Simulation summary

- Ru3ZrB [Pm-3m]: DFT (r2SCAN) (remark: without LO-TO splitting) ω_max(Γ) 628 1/cm
- AlNbO4 (aluminum niobate) [F-43m]: DFT (PBEsol) static dielectric constant κ 3.8 [measured: AlNbO4 (C2/m): static permittivity 12 (ceramic, at microwave frequency)]
- CuBa2S3 [Immm]: DFT (r2SCAN) (remark: without LO-TO splitting) ω_max(Γ) 293 1/cm
- AuYO2 [R-3m]: LAK V/N 17.1 Å^3/atom
- RuCo2Si2 [I4/mmm], +1% biaxial strain in the (001) plane: DFT (r2SCAN) near-Fermi-level density of states (DOS, window half-width ≈ 0.2 eV) 1.143 states/eV per atom, E(ε) − E(0) 1.618 meV/atom, average in-plane stress (σxx + σyy)/2 (tensile > 0) 2.273 GPa
- AlZrGe [P-62m]: PET-OMat-S (machine-learned potential) E_form -0.47 eV atom⁻¹
- Co2TaB2 [I4/mmm], -0.75% biaxial strain in the (110) plane: DFT (r2SCAN) cell length a 3.348 Å, lattice parameter c 8.359 Å, theoretical density 11.36 g cm⁻³, average distance from each atom to its closest neighbor 2.052 Å, distance from tantalum to the closest atom in its first coordination shell 2.524 Å, maximum distance from Ta to its first-shell neighbors 2.677 Å
- RbCs3N6Br2 [P4]: DFT (PBEsol) (remark: doubtful) electron effective mass 0.69 mₑ